Calculated properties

(010)-oriented Li₂PdO₂ surface in No. 71, 3.8-Å-thick slab by HSE06@PBE -> electron affinity χ 2.05 eV
TiGeO₄ in No. 65 by r²SCAN -> theoretical band gap 1.71 eV